Computed values

| compound | space group | system | observed | method | ΔHf [eV per atom] |
|---|---|---|---|---|---|
| V2O5 | No. 12 | spin polarization neglected | V2O5 (Pmmn): formation enthalpy -1551.3 kJ/mol, or -2.2969 eV/atom (298 K) | r²SCAN+rVV10 | -2.49 |
| MgHf5N6 | No. 12 | - | - | r²SCAN | -1.83 |
| Sc2Te3 | No. 12 | - | - | optB86b-vdW | -1.13 |
| tetragonal SrTiO3 | I4/mcm | - | SrTiO3 (cubic, Pm-3m): formation enthalpy -1670.7 kJ/mol (298 K) | r²SCAN | -3.45 |
| ScGa2 | No. 74 | - | - | r²SCAN | -0.62 |
| Ti3O4F4 | C222 | - | - | r²SCAN+U | -3.35 |
| ordered In0.25Ga0.75 | No. 221 | - | - | rev-vdW-DF2 | 0.04 |
| NbCuSi | No. 62 | - | - | r²SCAN | -0.50 |
| Rh3InBi2 | P-6c2 | - | - | rev-vdW-DF2 | -0.13 |
| Be2SiSe4 | No. 121 | - | - | r²SCAN | -0.72 |
| KNaGdScS4 | No. 10 | - | - | r²SCAN | -2.06 |
| NaAgGeS3 | No. 9 | - | - | r²SCAN | -0.63 |
| Si2B3O7N | No. 155 | - | - | r²SCAN | -2.51 |
| baddeleyite-type NbON | P21/c | - | - | r²SCAN | -2.00 |
| HfTaSbTeO10 | No. 44 | spin polarization neglected | - | HSE | -2.00 |
| ReSi2 | I4/mmm | - | formation enthalpy -90.4 kJ/mol (tetragonal, 298 K, uncertainty 31.4 kJ/mol) | GGA-PBEsol | -0.28 |
| ZnAl2GeN4 | I-4 | - | - | HSE | -0.86 |
| Nb2OTe4Cl10 | P-1 | - | - | r²SCAN+rVV10 | -1.27 |
| ZnHf2N2S2 | No. 166 | - | - | rev-vdW-DF2 | -1.51 |
| MgSiN2 | No. 26 | - | - | r²SCAN | -1.30 |
| ordered In0.5Al0.5N | No. 33 | - | - | r²SCAN | -0.85 |
| IrBO3 | No. 182 | - | - | HSE | -1.47 |
| Li3Be3As2P | P4/nmm | - | - | r²SCAN | -0.60 |
| LiCo2VO6 | No. 36 | - | - | r²SCAN+U | -1.68 |
| PbLa2S4 | No. 122 | - | - | r²SCAN+rVV10 | -2.00 |
| Hg2GeSe4 | No. 7 | - | - | r²SCAN+rVV10 | -0.28 |
| Rb2KAg9Au6 | No. 65 | - | - | r²SCAN | -0.12 |
| GeNbCl6F2 | No. 12 | - | - | r²SCAN+rVV10 | -1.79 |
| ScNb3O6 | No. 182 | - | - | r²SCANh | -2.97 |
| K2Ba4Zn5Sn29 | No. 146 | - | - | r²SCAN+rVV10 | -0.29 |
| In4Ge(PF6)4BrF | P1 | - | - | r²SCAN | -2.50 |
| B2 MnNi | Pm-3m | - | - | r²SCAN | -0.29 |